Computed values

*SiHCH₃ → *SiCH₃ + *H on Mo₅Si₃(110) (Si-terminated) by RPBE//rev-vdW-DF2 (remark: not checked against measurements) => reaction energy (each species adsorbed separately) -0.31 eV